1. Cl2 I1 Si1 in P21/c: rev-vdW-DF2 magnetization M 0.00 μB per atom
2. Mg7SiN6 in Ibam: r²SCAN magnetization M 0.00 μB per atom